{"formula": "diffusion of the interstitial O along the (211) twin boundary in θ-CuAl2", "xc": "RPBE", "remark": "not checked against measurements", "migration barrier along [01-1] [eV]": 1.41, "migration activation energy in-plane, at right angles to [01-1] [eV]": 1.41, "migration barrier along the easiest direction, referenced to bulk [eV]": 0.33, "migration barrier in the easiest direction minus the bulk's, plus the segregation energy [eV]": -0.06}
{"formula": "Si4O5N2 in the amorphous state", "case": "one CO2 molecule, lowest-energy interstitial site of one cell, centre 2.55 Å from the nearest pristine host atom, shortest contact with the host C···O 2.62 Å, static configuration", "xc": "r²SCAN+rVV10", "remark": "a learned potential made the glass; for the intact gas, which may also react with the glass", "ω_harm of the guest (7th highest mode, fixed host) [cm^-1]": 170, "ω_harm of the guest (8th highest mode, fixed host) [cm^-1]": 150, "ω_harm of the guest (9th highest mode, fixed host) [cm^-1]": 80}
{"formula": "HfO2", "sg": "Pca21", "case": "Ti on Hf's site, net spin 1 μB at charge +1 and 0 μB at charge 0", "xc": "r2SCAN meta-GGA", "remark": "the same atoms are lower as another defect; one charge would lose its carrier to a band; such values missed their lab check", "effective phonon energy at charge +1, +1/0 configuration coordinate [meV]": 25, "E(q = 0, Req of q = +1) − E(q = 0, Req of q = 0) [eV]": 1.09, "Huang–Rhys factor for lattice relaxation after the charge-state change +1 → 0, evaluated in charge state 0": 28, "effective phonon energy at charge 0, +1/0 configuration coordinate [meV]": 32, "emission FWHM at 0 K for electron capture in charge state +1 [eV]": 0.56}
{"formula": "amorphous Al2O3 with 7.2 OH per nm²", "case": "reaction O-H* + MoOCl4 → O-MoOCl3* + HCl at a full inhibitor layer of (dimethylamino)trimethylsilane (bound by SiMe3(NMe2) + H* → SiC3H9* + C2H7N; 2.7 per nm²), 1.11 nm² cell", "xc": "r²SCAN+rVV10", "remark": "one patch of a glass that a learned potential made; the slab has a lower form", "atoms-in-molecules (AIM) charge of the reacting O atom at the transition state [e]": -1.20, "atoms-in-molecules (AIM) charge of the reacting H atom at the transition state [e]": 0.35, "atoms-in-molecules (AIM) charge of the reacting Mo atom at the transition state [e]": 2.49, "atoms-in-molecules (AIM) charge of the reacting Cl atom at the transition state [e]": -0.36}